DFT results

Compound & Theory & Remark & ΔE$_{rxn}$ (species adsorbed separately) [eV] \\
\hline
cyclo[CH(O)CHCHCHCHCH]_ads → cyclo[CCHCH(O)CHCHCH]_ads + H_ads at the ruthenium (10$\bar{1}$5) surface & r2SCAN+rVV10//rev-vdW-DF2 & not checked against measurements & -0.06 \\
decomposition of surface-bound SiHCH₃ to surface-bound SiCH₃ and hydrogen adatom on Mo(110) & r2SCAN+rVV10//rev-vdW-DF2 & not checked against measurements & -0.43 \\